DFT results

Compound & System & Functional & Remark & Adsorption energy before reaction (negative if bound) [eV] & Reaction energy (from the separated reactants to the separated products) [eV] & Reaction energy (from the separated reactants to the separated products, at the best site found) [eV] & Reaction energy (from the separated reactants to the adsorbed products, before desorption) [eV] & Desorption energy of the gaseous product [eV] \\
\hline
OH-terminated α-cristobalite SiO2(101) with 4.9 OH nm⁻² as single silanols & reaction O-SiHCl(OH)* + H2O → O-SiH(OH)2* + HCl (co-reactant's ligand exchange; following O-H* + SiHCl3 → O-SiHCl2* + HCl and then O-SiHCl2* + H2O → O-SiHCl(OH)* + HCl; the grafted Si is bonded to one O of the surface), periodic cell with a 1.63 nm² cross section & HSE06-D3(BJ)//r2SCAN+rVV10 & not checked against measurements & -0.76 & 0.03 & -0.16 & -0.42 & 0.44 \\